| crystal | system | method | remark | result |
|---|---|---|---|---|
| amorphous Si2N2O (1.7 NH2/nm², 3.4 OH/nm², 3.4 NH/nm²) | reaction O-H* + Ru(EtCp)2 → O-Ru(EtCp)* + EtCpH (Ru(EtCp)2 = bis(ethylcyclopentadienyl)ruthenium) at a full inhibitor layer of (dimethylamino)trimethylsilane (bound by SiMe3(NMe2) + H* → SiC3H9* + C2H7N; 2.5 per nm²), 10 Pa gas pressure, 1.18 nm² cell | transition-state theory on rev-vdW-DF2//r2SCAN+rVV10 | not checked against measurements; from a constrained structure, not a true saddle; its edge-sharing tetrahedra may be unusually reactive; one patch of a glass that a learned potential made; the final products' energy is unknown; the slab has a lower form; with estimated vibrations | log10 of the net rate per site in s⁻¹, ignoring competing reactions (150 °C) -54.5; log10 of the net rate per site in s⁻¹, ignoring competing reactions (250 °C) -44.4; log10 of the net rate per site in s⁻¹, ignoring competing reactions (350 °C) -37.5 |
| clean copper (111) surface | triisobutylaluminium adsorbed on a full inhibitor layer of aniline (bound by aniline → C6H6N* + ½ H2; 5.4 per nm²), A = 1.48 nm² per cell | transition-state theory on optB88-vdW//r2SCAN+rVV10 | not checked against measurements; with estimated vibrations | log10 of the rate constant of molecular desorption in s⁻¹ (150 °C) 9.5; log10 of the rate constant of molecular desorption in s⁻¹ (250 °C) 11.4; log10 of the rate constant of molecular desorption in s⁻¹ (350 °C) 12.7 |
| clean platinum (111) surface | reaction Hf(NMe2)4 → C8H23HfN4* + H* (by C-H scission; Hf(NMe2)4 = tetrakis(dimethylamido)hafnium) at a full inhibitor layer of butanal (bound by butanal → C4H7O* + ½ H2; 5.4 per nm²), 10 Pa gas pressure, 1.67 nm² cell | transition-state theory on optB88-vdW//r2SCAN+rVV10 | not checked against measurements; an unconfirmed saddle; the inhibitors move aside, over an unknown barrier; the reference layer relaxed to a lower form; with estimated vibrations | Arrhenius activation energy of the reaction from the adsorbed state (250 °C) 1.77 eV; log10 of the rate constant of the reaction from the adsorbed state in s⁻¹ (250 °C) -7.8; log10 of the reaction probability per collision (250 °C) -20.2 |
| clean ruthenium (0001) surface | reaction [C4H9S]* + CCTBA → [C4H9S]Co2(CO)5(C6H10)* + CO (CCTBA = dicobalt hexacarbonyl tert-butylacetylene) at a full inhibitor layer of butanethiol (bound by BuSH → C4H9S* + ½ H2; 5.7 per nm²), 10 Pa gas pressure, 1.57 nm² cell | transition-state theory on optB88-vdW//r2SCAN+rVV10 | not checked against measurements; from a constrained structure, not a true saddle; with estimated vibrations | log10 of the rate constant of the reaction from the adsorbed state in s⁻¹ (250 °C) -60.4 |
| bare W(110) | reaction Si(OH)(OtBu)3 → Si(OH)(OtBu)2* + OtBu* (Si(OH)(OtBu)3 = tris(tert-butoxy)(hydroxy)silane) at a full inhibitor layer of (dimethylamino)trimethylsilane (bound by SiMe3(NMe2) → SiC5H14N* + ½ H2; 2.0 per nm²), less one molecule per cell,, 1.48 nm² cell | rev-vdW-DF2//r2SCAN+rVV10 | not checked against measurements | reaction energy (from the separated reactants to the adsorbed products) 0.03 eV |
| native oxide of molybdenum, modeled as amorphous MoO3 with 4.1 OH per nm² | reaction Ru(tmm)(CO)3 → Ru(tmm)(CO)2* + CO (Ru(tmm)(CO)3 = tricarbonyl(trimethylenemethane)ruthenium) at a full inhibitor layer of (dimethylamino)trimethylsilane (bound by SiMe3(NMe2) + H* → SiC3H9* + C2H7N; 2.7 per nm²), 10 Pa gas pressure, 1.46 nm² cell | transition-state theory on HSE06-D3(BJ)//r2SCAN+rVV10 | not checked against measurements; one patch of a glass that a learned potential made; with estimated vibrations | log10 of the reverse rate constant in s⁻¹ (250 °C) 9.8; log10 of the rate constant of desorption of the gaseous product in s⁻¹ (250 °C) 13.0; log10 of the reaction probability per collision (250 °C) -18.9 |
| hydroxylated w-ZnO(0001) with 5.6 bridging OH nm⁻² | reaction [C6H6N]* + Hf(NMe2)4 → NMe2* + [C6H6N]Hf(NMe2)3 (Hf(NMe2)4 = tetrakis(dimethylamido)hafnium) at a full inhibitor layer of aniline (bound by aniline + OH* → C6H6N* + H2O; 4.9 per nm²), less one molecule per cell,, 10 Pa gas pressure, 1.44 nm² cell | transition-state theory on rev-vdW-DF2//r2SCAN+rVV10 | not checked against measurements; a surface atom is drawn up, over an unknown barrier; in the adsorbed product the ligand only bridges to the surface; other bonds change too; the polar slab has an unscreened field; with estimated vibrations | Arrhenius activation energy of desorption of the gaseous product (250 °C) 1.25 eV; log10 of the rate constant of desorption of the gaseous product in s⁻¹ (250 °C) 11.3 |
| TiN(100) (clean surface) | reaction [C5H8N]* + Ru(EtCp)2 → EtCp* + [C5H8N]Ru(EtCp)* (Ru(EtCp)2 = bis(ethylcyclopentadienyl)ruthenium) at a full inhibitor layer of pentanenitrile (bound by BuCN → C5H8N* + ½ H2; 2.8 per nm²), less one molecule per cell,, 10 Pa gas pressure, 1.78 nm² cell | transition-state theory on r2SCAN+rVV10 | not checked against measurements; from a constrained structure, not a true saddle; its electronic state is in doubt; the constraint may raise the top; with estimated vibrations | log10 of the net rate per site in s⁻¹, ignoring competing reactions (150 °C) -22.3; log10 of the net rate per site in s⁻¹, ignoring competing reactions (250 °C) -17.1; log10 of the net rate per site in s⁻¹, ignoring competing reactions (350 °C) -14.6 |
| bare TaN(100) (cubic, distorted) | reaction Mo(PhEt)2 → C16H19Mo* + H* (by C-H scission, on the surface's metal atoms; Mo(PhEt)2 = bis(ethylbenzene)molybdenum), 10 Pa gas pressure, 1.54 nm² cell | transition-state theory on r2SCAN+rVV10 | this method missed its lab check on sticking probabilities; a higher saddle may lie on the way; a structure isn't fully relaxed; the adsorbed molecule has a nearly broken bond; the ideal slab's distortion is peculiar to this cell | Arrhenius activation energy of the reaction from the adsorbed state (250 °C) 0.54 eV; log10 of the prefactor of the reaction from the adsorbed state in s⁻¹ (250 °C) 13.9; log10 of the rate constant of the reaction from the adsorbed state in s⁻¹ (250 °C) 8.7 |
| hydroxylated monoclinic ZrO2(-111), with 4.5 bridging OH per nm², carrying the product of O-H* + Ru(PhEt)(Et-chd) → O-Ru(PhEt)(Et-chd·H)* | reaction Ru(PhEt)(Et-chd·H)* + H2 → Ru(Et-chd·H)(H2)* + PhEt (with further changes of bonds, with the co-reactant's H-H bond parted), 10 Pa gas pressure, 1.33 nm² cell | transition-state theory on optB88-vdW//r2SCAN+rVV10 | not checked against measurements; a lower path may exist; an unconfirmed saddle; other bonds change too; the saddle may be that of another motion; with estimated vibrations | log10 of the net rate per site in s⁻¹, ignoring competing reactions (150 °C) -12.0; log10 of the net rate per site in s⁻¹, ignoring competing reactions (250 °C) -9.2; log10 of the net rate per site in s⁻¹, ignoring competing reactions (350 °C) -7.3; log10 of the net rate per site in s⁻¹, ignoring competing reactions (450 °C) -6.0 |
| bare (001) face of TiSi2 in the C54 structure (Strukturbericht notation) | MoO2Cl2 adsorbed on a full inhibitor layer of bis(dimethylamino)dimethylsilane (bound by SiMe2(NMe2)2 → SiC4H12N* + C2H6N*; 1.3 per nm²), less one molecule per cell,, A = 1.57 nm² per cell | r2SCAN+rVV10 | not checked against measurements; the slab has a lower form | molecular adsorption energy (negative if bound) -5.18 eV |
| amorphous HfO2 with 6.7 OH per nm² | trimethylindium adsorbed on a full inhibitor layer of aniline (bound by aniline + OH* → C6H6N* + H2O; 4.2 per nm²), less one molecule per cell,, 1.19 nm² cell | optB88-vdW//r2SCAN+rVV10 | not checked against measurements; one patch of a glass that a learned potential made | molecular adsorption energy (negative if bound) -0.88 eV |